Within rev-vdW-DF2, CH$_{3}$CHCH$_{3}$ surface species on a NiSi$_{2}$(111) slab with silicon termination (remark: this method missed its lab check) is found to have a formation energy (against CH4(g) and H2(g)) of 0.96 eV.
Within r2SCAN meta-GGA, interstitial O in amorphous InGaZnO4 (cooled at 3 K/ps) (at a site where it rests at charge 0 as a peroxide ion, with O bonded to Ga at 1.98 Å, In at 2.13 Å, and O bonded to Zn at 2.01 Å, In at 2.23 Å, Fermi level at the conduction band minimum, against ½O2) (remark: a learned potential made the glass; not checked against measurements, and a related check on crystals missed; one site in one model) is found to have a formation energy (charge 0) of 1.11 eV and a formation energy (charge -2) of -0.56 eV.
V_N near the Al$_{2}$O$_{3}$/GaN(0001) interface (1.5 Å into the GaN from interface 1, the Ga face, (0001), of GaN against Al2O3, at a site bonded to 4 Ga, Fermi level at the VBM of GaN, against N2 molecules) was studied in HISS (remark: one site in one model; the defect moves or rebonds away from this site; includes a wider rearrangement of the stack; not checked against measurements), where its formation energy (charge +2) equals -1.26 eV and its formation energy (charge +1) equals -0.03 eV.
Within r2SCAN+rVV10//rev-vdW-DF2, adsorbed CH$_{3}$C(CH$_{2}$)N on Ni–Si-terminated NiSi(010) (lattice constants ordered b < a < c) (remark: the same calculation in rev-vdW-DF2 missed its lab check) is found to have a formation energy (against CH4(g), NH3(g) and H2(g)) of 2.07 eV.
Within HISS, F on O's site in amorphous In-Ga-Zn oxide (In:Ga:Zn = 1:4:1) (at an O site originally bonded to Ga at 1.80 Å, Ga at 1.81 Å, Ga at 2.03 Å, Fermi level at the conduction band minimum, against ½F2 and ½O2) (remark: a learned potential made the glass; not checked against measurements; one site in one model) is found to have a formation energy (charge +1) of -0.08 eV.
Within HISS, O-vacancy defect near the interface of an amorphous SiO$_{2}$ film on amorphous InGaZnO$_{4}$ (1.2 Å deep in amorphous InGaZnO$_{4}$ measured from interface 2, site bonded to 3 In atoms, Fermi level at its own VBM, O$_{2}$ molecules as reservoir) (remark: one site in one model; an unsure charge correction; not checked against measurements) is found to have a formation energy (charge -1) of 7.82 eV.
Within r2SCAN+rVV10//rev-vdW-DF2, CH$_{2}$NCH$_{2}$CH$_{2}$N/NiAl(110) with mixed Al/Ni termination (remark: the same calculation in rev-vdW-DF2 missed its lab check) is found to have a formation energy (against CH4(g), NH3(g) and H2(g)) of 3.53 eV.
Within rev-vdW-DF2, AlH(CH$_{3}$)$_{2}$Cl surface species on a RuAl(100) slab with aluminum termination (remark: this method missed its lab check) is found to have a formation energy (against Al(s), CH4(g), HCl(g) and H2(g)) of -2.15 eV.
substitutional N at the O site in a-InGaZnO with In:Ga:Zn = 2:1:2 (in place of an O atom that was bonded to Ga at 1.82 and 1.85 Å and Zn at 1.98 Å, Fermi level at the bottom of the conduction band, with 1/2 N$_{2}$ and 1/2 O$_{2}$ as references) was studied in r2SCAN meta-GGA (remark: a learned potential made the glass; not checked against measurements, and a related check on crystals missed; one site in one model), where its formation energy (charge +1) equals 5.23 eV and its formation energy (charge -1) equals 4.24 eV.
Within HISS, H interstitial in amorphous Ga-Zn-O (Ga:Zn = 1:2) (average over sites, Fermi energy at the conduction band bottom, with respect to ½H$_{2}$) (remark: a learned potential made the glass; not checked against measurements) is found to have a formation energy (charge +1) of 0.00 eV and a formation energy (charge -1, counting only the hydride at -1) of 0.21 eV.
Within rev-vdW-DF2, CHC adsorbed on Ru(0001) precovered with 5.9 I per nm² (1.02 nm² cell) (remark: this method missed its lab check on clean surfaces) is found to have a formation energy (against CH4(g) and H2(g)) of 3.02 eV and a change in adsorption energy from the clean surface (positive if weaker) of 1.18 eV.
O_i defect in amorphous In-Ga-Zn oxide, cation ratio In:Ga:Zn = 3:1:2 (at a site where it rests at charge 0 as a peroxide ion, with O bonded to Ga at 1.92 Å, Zn at 1.98 Å, and O bonded to Ga at 2.02 Å, Ga at 2.09 Å, Fermi level at the conduction band minimum, against ½O2) was studied in DD-PBE0 (remark: a learned potential made the glass; not checked against measurements, and a related check on crystals missed; a single hole may be bound too weakly; one site in one model), where its formation energy (charge -1) equals 0.78 eV.
Within optB88-vdW//rev-vdW-DF2, the CF$_{2}$C(O)CC(CF$_{3}$)O adsorbate on Rh(211) (remark: the same calculation in rev-vdW-DF2 missed its lab check) is found to have a formation energy (against H2O(g), CH4(g), HF(g) and H2(g)) of 8.18 eV.
Within HISS, substitutional Cl at the O site in a-InGaZnO with In:Ga:Zn = 3:2:1 (in place of O that had bonds to Ga (1.88 Å), Zn (1.98 Å) and In (2.36 and 2.58 Å), n-type limit (E$_{F}$ at CBM), ½Cl$_{2}$ and ½O$_{2}$ reservoirs) (remark: a learned potential made the glass; not checked against measurements; one site in one model; includes a lasting rearrangement of the glass) is found to have a formation energy (charge -1) of 2.69 eV.
F on O's site in amorphous Ga2O3 (at an O site originally bonded to Ga at 1.90 Å, Ga at 1.90 Å, Ga at 1.98 Å, Fermi level at the conduction band minimum, against ½F2 and ½O2) was studied in DD-PBE0 (remark: a learned potential made the glass; not checked against measurements; one site in one model), where its formation energy (charge +1) equals 0.88 eV and its formation energy (charge -1) equals -0.19 eV.
Within r2SCAN+rVV10//rev-vdW-DF2, SiH$_{3}$ surface species on a CoSi$_{2}$(111) slab with silicon termination (remark: the same calculation in rev-vdW-DF2 missed its lab check) is found to have a formation energy (against SiH4(g) and H2(g)) of -1.02 eV.